Relaxed structures from a DFT study of SiHCl3 adsorbed on Si-terminated tetragonal WSi2(112) precovered with 12.9 O per nm²

They can include metastable forms and reference structures, such as a clean host or a free molecule. Learned potentials proposed many of the starting structures, and made any amorphous part.

A slab (Cl3HO16Si61W24), relaxed in rev-vdW-DF2 with the first 48 atoms held:
105
Lattice="12.8777 0 0 -3.2607 9.6582 0 0 0 27.5" pbc="T T F"
Si 3.079 3.092 6
Si 9.518 3.092 6
Si -0.154 6.311 6
Si 6.285 6.311 6
Si 3.051 9.531 6
Si 9.49 9.531 6
Si 5.51 2.3 6.67
Si 11.949 2.3 6.67
Si 2.276 5.519 6.67
Si 8.715 5.519 6.67
Si -0.957 8.739 6.67
Si 5.482 8.739 6.67
W 1.479 1.485 7.322
W 7.918 1.485 7.322
W 4.685 4.705 7.322
W 11.124 4.705 7.322
W 1.451 7.924 7.322
W 7.89 7.924 7.322
Si 3.887 0.671 7.973
Si 10.326 0.671 7.973
Si 0.654 3.89 7.973
Si 7.093 3.89 7.973
Si 3.86 7.109 7.973
Si 10.299 7.109 7.973
Si 3.085 3.098 8.643
Si 9.524 3.098 8.643
Si -0.148 6.317 8.643
Si 6.29 6.317 8.643
Si 3.057 9.537 8.643
Si 9.496 9.537 8.643
W 5.493 2.283 9.294
W 11.932 2.283 9.294
W 2.26 5.503 9.294
W 8.699 5.503 9.294
W -0.973 8.722 9.294
W 5.465 8.722 9.294
Si 1.462 1.468 9.946
Si 7.901 1.468 9.946
Si 4.668 4.688 9.946
Si 11.107 4.688 9.946
Si 1.435 7.907 9.946
Si 7.874 7.907 9.946
Si 3.893 0.676 10.616
Si 10.332 0.676 10.616
Si 0.66 3.896 10.616
Si 7.099 3.896 10.616
Si 3.866 7.115 10.616
Si 10.304 7.115 10.616
W 9.522 3.08 11.187
W -0.158 6.325 11.189
W 6.278 6.325 11.225
W 3.068 9.523 11.186
W 9.497 9.536 11.218
W 3.1 3.119 11.251
Si 5.528 2.305 12.017
Si 2.144 5.479 12.034
Si 8.7 5.56 12.02
Si 11.85 2.215 12.071
Si 5.38 8.662 12.098
Si -0.966 8.816 12.053
Si 8.056 1.485 12.545
Si 4.893 4.653 12.502
Si 11.179 4.746 12.534
Si 8.025 7.947 12.583
Si 1.573 7.957 12.552
Si 1.644 1.59 12.663
W 7.239 3.853 13.144
W 10.409 7.112 13.125
W 10.313 0.55 13.246
W 4.041 0.682 13.181
W 0.515 3.869 13.189
W 3.789 6.968 13.278
O 6.003 0.636 14.454
O 9.153 3.864 14.482
O -0.524 7.09 14.566
Si -0.698 2.261 14.729
O 3.18 5.854 14.75
Si 5.623 8.605 14.712
Si -2.73 8.941 14.706
O 12.285 0.528 14.787
Si 6.933 5.664 14.768
Si 9.683 5.463 14.932
O 5.892 6.934 14.94
Si 6.663 2.184 14.987
Si 9.495 2.244 14.989
Si 2.026 4.658 15.049
Si 0.063 8.672 14.954
Si 2.913 8.698 14.991
Si 3.903 2.318 15.115
Si -0.375 5.448 15.074
O 8.259 5.956 15.713
O -1.405 9.242 15.665
O 10.93 2.479 15.838
O 2.927 3.446 15.767
O 1.482 8.435 15.849
O 4.365 8.821 15.822
O 8.071 1.976 15.861
O 5.326 2.548 15.932
O 11.031 5.282 15.882
O 0.92 5.333 16.128
H 0.644 2.144 16.602
Si 0.683 1.704 18.027
Cl 12.437 0.003 18.218
Cl 2.628 1.321 18.521
Cl -0.072 3.185 19.19

A slab (Cl3HO16Si61W24), relaxed in rev-vdW-DF2 with the first 48 atoms held:
105
Lattice="12.8777 0 0 -3.2607 9.6582 0 0 0 27.5" pbc="T T F"
Si 3.079 3.092 6
Si 9.518 3.092 6
Si -0.154 6.311 6
Si 6.285 6.311 6
Si 3.051 9.531 6
Si 9.49 9.531 6
Si 5.51 2.3 6.67
Si 11.949 2.3 6.67
Si 2.276 5.519 6.67
Si 8.715 5.519 6.67
Si -0.957 8.739 6.67
Si 5.482 8.739 6.67
W 1.479 1.485 7.322
W 7.918 1.485 7.322
W 4.685 4.705 7.322
W 11.124 4.705 7.322
W 1.451 7.924 7.322
W 7.89 7.924 7.322
Si 3.887 0.671 7.973
Si 10.326 0.671 7.973
Si 0.654 3.89 7.973
Si 7.093 3.89 7.973
Si 3.86 7.109 7.973
Si 10.299 7.109 7.973
Si 3.085 3.098 8.643
Si 9.524 3.098 8.643
Si -0.148 6.317 8.643
Si 6.29 6.317 8.643
Si 3.057 9.537 8.643
Si 9.496 9.537 8.643
W 5.493 2.283 9.294
W 11.932 2.283 9.294
W 2.26 5.503 9.294
W 8.699 5.503 9.294
W -0.973 8.722 9.294
W 5.465 8.722 9.294
Si 1.462 1.468 9.946
Si 7.901 1.468 9.946
Si 4.668 4.688 9.946
Si 11.107 4.688 9.946
Si 1.435 7.907 9.946
Si 7.874 7.907 9.946
Si 3.893 0.676 10.616
Si 10.332 0.676 10.616
Si 0.66 3.896 10.616
Si 7.099 3.896 10.616
Si 3.866 7.115 10.616
Si 10.304 7.115 10.616
W 9.522 3.081 11.186
W -0.158 6.326 11.189
W 6.278 6.325 11.226
W 3.068 9.523 11.186
W 9.496 9.536 11.216
W 3.101 3.12 11.251
Si 5.528 2.304 12.017
Si 2.143 5.479 12.033
Si 8.701 5.561 12.021
Si 11.851 2.216 12.069
Si 5.379 8.659 12.1
Si -0.971 8.819 12.057
Si 8.057 1.484 12.542
Si 4.895 4.651 12.5
Si 11.178 4.75 12.534
Si 8.028 7.947 12.586
Si 1.572 7.955 12.551
Si 1.646 1.593 12.663
W 7.24 3.852 13.143
W 10.409 7.115 13.132
W 10.314 0.549 13.242
W 4.041 0.68 13.18
W 0.515 3.87 13.19
W 3.787 6.964 13.28
O 6.007 0.633 14.453
O 9.155 3.861 14.474
O -0.521 7.085 14.563
Si -0.696 2.269 14.723
O 3.185 5.84 14.747
Si 5.636 8.604 14.716
Si -2.724 8.935 14.746
O 12.316 0.548 14.775
Si 6.937 5.659 14.77
Si 9.686 5.459 14.931
O 5.905 6.934 14.949
Si 6.661 2.183 14.983
Si 9.488 2.239 14.972
Si 0.069 8.666 14.956
Si 2.922 8.696 14.989
Si 3.9 2.316 15.108
Si 2.025 4.647 15.056
Si -0.371 5.446 15.074
O 8.263 5.939 15.721
O -1.385 9.228 15.686
O 10.92 2.467 15.829
O 2.92 3.431 15.777
O 1.491 8.432 15.848
O 4.373 8.82 15.821
O 8.071 1.975 15.858
O 5.323 2.545 15.928
O 11.034 5.275 15.882
O 0.924 5.339 16.128
Cl 8.424 8.708 17.547
Cl 0.586 1.906 17.75
H 10.656 1.601 18.493
Si 11.912 0.836 18.565
Cl 12.374 0.4 20.502

A slab (Cl3HO16Si61W24), relaxed in rev-vdW-DF2 with the first 48 atoms held:
105
Lattice="12.8777 0 0 -3.2607 9.6582 0 0 0 27.5" pbc="T T F"
Si 3.079 3.092 6
Si 9.518 3.092 6
Si -0.154 6.311 6
Si 6.285 6.311 6
Si 3.051 9.531 6
Si 9.49 9.531 6
Si 5.51 2.3 6.67
Si 11.949 2.3 6.67
Si 2.276 5.519 6.67
Si 8.715 5.519 6.67
Si -0.957 8.739 6.67
Si 5.482 8.739 6.67
W 1.479 1.485 7.322
W 7.918 1.485 7.322
W 4.685 4.705 7.322
W 11.124 4.705 7.322
W 1.451 7.924 7.322
W 7.89 7.924 7.322
Si 3.887 0.671 7.973
Si 10.326 0.671 7.973
Si 0.654 3.89 7.973
Si 7.093 3.89 7.973
Si 3.86 7.109 7.973
Si 10.299 7.109 7.973
Si 3.085 3.098 8.643
Si 9.524 3.098 8.643
Si -0.148 6.317 8.643
Si 6.29 6.317 8.643
Si 3.057 9.537 8.643
Si 9.496 9.537 8.643
W 5.493 2.283 9.294
W 11.932 2.283 9.294
W 2.26 5.503 9.294
W 8.699 5.503 9.294
W -0.973 8.722 9.294
W 5.465 8.722 9.294
Si 1.462 1.468 9.946
Si 7.901 1.468 9.946
Si 4.668 4.688 9.946
Si 11.107 4.688 9.946
Si 1.435 7.907 9.946
Si 7.874 7.907 9.946
Si 3.893 0.676 10.616
Si 10.332 0.676 10.616
Si 0.66 3.896 10.616
Si 7.099 3.896 10.616
Si 3.866 7.115 10.616
Si 10.304 7.115 10.616
W 3.101 3.121 11.25
W 9.522 3.08 11.187
W -0.159 6.326 11.189
W 6.279 6.325 11.225
W 3.069 9.523 11.185
W 9.495 9.536 11.217
Si 5.529 2.305 12.014
Si 2.143 5.479 12.034
Si 8.701 5.561 12.022
Si 11.85 2.213 12.069
Si 5.378 8.659 12.102
Si -0.971 8.821 12.056
Si 8.058 1.483 12.544
Si 4.895 4.651 12.5
Si 11.178 4.75 12.533
Si 1.573 7.954 12.55
Si 8.028 7.948 12.589
Si 1.646 1.593 12.664
W 7.241 3.851 13.143
W 10.41 7.117 13.13
W 10.313 0.549 13.25
W 4.043 0.682 13.176
W 0.514 3.87 13.188
W 3.788 6.961 13.279
O 6.005 0.634 14.448
O 9.15 3.859 14.481
O -0.522 7.087 14.558
Si -0.719 2.263 14.701
O 3.18 5.84 14.748
Si 5.635 8.605 14.727
O 12.321 0.546 14.809
Si 6.928 5.657 14.764
Si -2.727 8.922 14.772
Si 9.68 5.458 14.924
O 5.89 6.929 14.938
Si 0.072 8.667 14.948
Si 6.66 2.182 14.984
Si 9.492 2.24 14.992
Si 2.914 8.695 14.979
Si 3.897 2.316 15.106
Si 2.02 4.646 15.057
Si -0.377 5.447 15.072
O 8.254 5.943 15.718
O -1.37 9.234 15.688
O 10.93 2.483 15.834
O 2.916 3.429 15.777
O 1.488 8.431 15.844
O 4.359 8.815 15.817
O 8.067 1.973 15.863
O 5.321 2.544 15.926
O 11.025 5.289 15.882
O 0.917 5.339 16.128
H 9.227 8.265 16.515
Cl 6.767 8.866 17.841
Si 8.797 8.654 17.9
Cl 0.058 0.76 18.399
Cl 9.353 7.161 19.154

A slab (Cl3HO16Si61W24), relaxed in rev-vdW-DF2 with the first 48 atoms held:
105
Lattice="12.8777 0 0 -3.2607 9.6582 0 0 0 27.5" pbc="T T F"
Si 3.079 3.092 6
Si 9.518 3.092 6
Si -0.154 6.311 6
Si 6.285 6.311 6
Si 3.051 9.531 6
Si 9.49 9.531 6
Si 5.51 2.3 6.67
Si 11.949 2.3 6.67
Si 2.276 5.519 6.67
Si 8.715 5.519 6.67
Si -0.957 8.739 6.67
Si 5.482 8.739 6.67
W 1.479 1.485 7.322
W 7.918 1.485 7.322
W 4.685 4.705 7.322
W 11.124 4.705 7.322
W 1.451 7.924 7.322
W 7.89 7.924 7.322
Si 3.887 0.671 7.973
Si 10.326 0.671 7.973
Si 0.654 3.89 7.973
Si 7.093 3.89 7.973
Si 3.86 7.109 7.973
Si 10.299 7.109 7.973
Si 3.085 3.098 8.643
Si 9.524 3.098 8.643
Si -0.148 6.317 8.643
Si 6.29 6.317 8.643
Si 3.057 9.537 8.643
Si 9.496 9.537 8.643
W 5.493 2.283 9.294
W 11.932 2.283 9.294
W 2.26 5.503 9.294
W 8.699 5.503 9.294
W -0.973 8.722 9.294
W 5.465 8.722 9.294
Si 1.462 1.468 9.946
Si 7.901 1.468 9.946
Si 4.668 4.688 9.946
Si 11.107 4.688 9.946
Si 1.435 7.907 9.946
Si 7.874 7.907 9.946
Si 3.893 0.676 10.616
Si 10.332 0.676 10.616
Si 0.66 3.896 10.616
Si 7.099 3.896 10.616
Si 3.866 7.115 10.616
Si 10.304 7.115 10.616
W 3.1 3.119 11.25
W 9.522 3.08 11.187
W -0.159 6.325 11.189
W 6.278 6.325 11.222
W 3.068 9.524 11.185
W 9.496 9.536 11.219
Si 5.526 2.304 12.015
Si 2.145 5.481 12.044
Si 8.7 5.56 12.021
Si 11.851 2.213 12.068
Si 5.38 8.664 12.095
Si -0.965 8.819 12.051
Si 8.056 1.484 12.544
Si 4.891 4.651 12.499
Si 11.177 4.749 12.533
Si 1.578 7.954 12.553
Si 8.024 7.951 12.586
Si 1.643 1.592 12.663
W 7.235 3.848 13.14
W 10.41 7.12 13.125
W 4.04 0.68 13.181
W 0.512 3.871 13.188
W 10.311 0.554 13.251
W 3.804 6.965 13.276
O 6.003 0.63 14.456
O 9.139 3.87 14.485
O -0.526 7.088 14.559
Si -0.732 2.261 14.7
Si 6.898 5.656 14.747
Si 5.633 8.621 14.734
Si -2.715 8.948 14.725
O 12.306 0.538 14.827
O 3.178 5.844 14.755
Si 9.669 5.473 14.917
O 5.84 6.926 14.857
Si 6.655 2.18 14.984
Si 9.486 2.251 14.991
Si 0.068 8.665 14.957
Si 2.92 8.69 14.988
Si 3.892 2.321 15.106
Si 2.019 4.656 15.059
Si -0.386 5.447 15.074
O 8.233 5.976 15.673
O -1.391 9.23 15.69
O 10.922 2.488 15.837
O 2.912 3.434 15.776
O 1.488 8.425 15.847
O 4.364 8.818 15.834
O 8.063 1.979 15.863
O 5.316 2.547 15.927
O 11.013 5.293 15.876
O 0.908 5.34 16.129
Cl 7.394 8.742 17.402
Cl 5.796 5.809 17.954
Si 7.174 7.136 18.688
Cl 8.981 6.232 18.933
H 6.685 7.661 19.976

A slab (Cl3HO16Si61W24), relaxed in rev-vdW-DF2 with the first 48 atoms held:
105
Lattice="12.8777 0 0 -3.2607 9.6582 0 0 0 27.5" pbc="T T F"
Si 3.079 3.092 6
Si 9.518 3.092 6
Si -0.154 6.311 6
Si 6.285 6.311 6
Si 3.051 9.531 6
Si 9.49 9.531 6
Si 5.51 2.3 6.67
Si 11.949 2.3 6.67
Si 2.276 5.519 6.67
Si 8.715 5.519 6.67
Si -0.957 8.739 6.67
Si 5.482 8.739 6.67
W 1.479 1.485 7.322
W 7.918 1.485 7.322
W 4.685 4.705 7.322
W 11.124 4.705 7.322
W 1.451 7.924 7.322
W 7.89 7.924 7.322
Si 3.887 0.671 7.973
Si 10.326 0.671 7.973
Si 0.654 3.89 7.973
Si 7.093 3.89 7.973
Si 3.86 7.109 7.973
Si 10.299 7.109 7.973
Si 3.085 3.098 8.643
Si 9.524 3.098 8.643
Si -0.148 6.317 8.643
Si 6.29 6.317 8.643
Si 3.057 9.537 8.643
Si 9.496 9.537 8.643
W 5.493 2.283 9.294
W 11.932 2.283 9.294
W 2.26 5.503 9.294
W 8.699 5.503 9.294
W -0.973 8.722 9.294
W 5.465 8.722 9.294
Si 1.462 1.468 9.946
Si 7.901 1.468 9.946
Si 4.668 4.688 9.946
Si 11.107 4.688 9.946
Si 1.435 7.907 9.946
Si 7.874 7.907 9.946
Si 3.893 0.676 10.616
Si 10.332 0.676 10.616
Si 0.66 3.896 10.616
Si 7.099 3.896 10.616
Si 3.866 7.115 10.616
Si 10.304 7.115 10.616
W 9.522 3.08 11.187
W -0.158 6.325 11.188
W 6.277 6.325 11.225
W 3.068 9.523 11.186
W 9.496 9.536 11.219
W 3.1 3.12 11.251
Si 5.529 2.303 12.017
Si 2.142 5.478 12.036
Si 8.701 5.561 12.021
Si 11.85 2.213 12.07
Si 5.379 8.66 12.095
Si -0.967 8.818 12.05
Si 8.056 1.484 12.546
Si 4.896 4.649 12.5
Si 11.177 4.748 12.534
Si 1.575 7.955 12.55
Si 8.024 7.949 12.585
Si 1.644 1.591 12.663
W 7.24 3.853 13.142
W 10.41 7.117 13.126
W 10.311 0.551 13.25
W 4.04 0.681 13.179
W 0.514 3.868 13.189
W 3.791 6.961 13.281
O 5.997 0.634 14.457
O 9.148 3.866 14.481
O -0.528 7.085 14.55
Si -0.73 2.258 14.704
O 3.179 5.839 14.747
Si 5.622 8.604 14.708
Si -2.715 8.949 14.718
O 12.304 0.534 14.832
Si 6.928 5.661 14.767
Si 9.678 5.467 14.93
O 5.884 6.931 14.934
Si 0.062 8.665 14.941
Si 6.657 2.185 14.986
Si 9.488 2.247 14.994
Si 2.921 8.695 14.985
Si 3.89 2.312 15.12
Si 2.019 4.647 15.062
Si -0.379 5.446 15.069
O 8.254 5.96 15.709
O -1.391 9.227 15.682
O 10.924 2.49 15.836
O 2.908 3.428 15.782
O 1.484 8.413 15.826
O 4.368 8.825 15.819
O 8.064 1.979 15.861
O 5.319 2.558 15.921
O 11.027 5.288 15.879
O 0.914 5.347 16.126
H -0.053 7.442 17.991
Cl 4.085 0.486 18.612
Cl 2.758 7.411 18.765
Si 0.848 8.115 18.944
Cl 0.182 7.764 20.844
